DFT results

DFT-r2SCAN predicts that BaSn3O4 (P-62c, hexagonal) has a calculated density of 5.93 g/cm^3, a decomposition energy (negative if stable) of 33 meV atom⁻¹ and a cohesive energy of 4.75 eV/atom.
DFT-r2SCAN gives the (121) surface of Bi12PdTa2WO28 (P1) (remark: perhaps lowered by a distortion) a surface energy γ of 0.7 J m⁻².
HSE06+D3 predicts that Cu2BeSnTe4 (I-4, tetragonal) has a calculated minimum direct band gap of 1.20 eV, a calculated band-gap energy (incl. SOC) of 0.67 eV, a calculated density of 6.17 g/cm^3 and a decomposition energy (negative if stable) of -1 meV atom⁻¹.
DFT-r2SCAN predicts that Pt3Si (Pm-3m, cubic) has a volume per atom of 16 Å³ per atom.
DFT-r2SCAN predicts that Ti8Hg6N5 (P-3m1, trigonal) has a formation energy from the elements of -1.1 eV/atom.
DFT-r2SCAN predicts that He_i in Dy6Ni16Si7 (Fm-3m, cubic) (remark: 4f moments left out) has a binding energy of an extra helium atom to the host lattice of -1.31 eV, a ΔV on adding one He atom of 4.3 Å^3 and a total magnetic moment of the cell with one extra He atom relative to the pristine cell of 0.00 μ_B.
DFT-r2SCAN predicts that In5As3P2 (C2, monoclinic) has a formation energy from the elements of -0.4 eV/atom.
DFT-r2SCAN predicts that NaHf3N4 (R-3m, rhombohedral) has a net spin moment of 0.0 μB per atom.
DFT-r2SCAN gives olivine-type Mg2GeSe4 a volume per atom of 24 Å³ per atom.
DFT-r2SCAN gives a (211) slab of MnGa4 (Im-3m, cubic) a work function φ of 4.4 eV.
DFT-r2SCAN gives CdSe3I2 (P-1, triclinic) a net spin moment of 0.0 μB per atom.
DFT-r2SCAN gives a (11-20) slab of CuSiAsS (P3m1, trigonal) a work function φ of 4.8 eV.
DFT-HSE06 predicts that LiFeO2 (Fd-3m) has a calculated electronic band gap of 2.3 eV.
DFT-r2SCAN gives Bi24V2O41 (C2, monoclinic) a net spin moment of 0.0 μB per atom.
DFT-r2SCAN predicts that Pt3In2 (Pnma, orthorhombic) has a modulus of rigidity of 53 GPa and an elastic modulus of 143 GPa.
DFT-r2SCAN predicts that a (10-11) slab of AlNbO3 (P-62m, hexagonal) (remark: may be polar) has a surface energy γ of 2.2 J m⁻².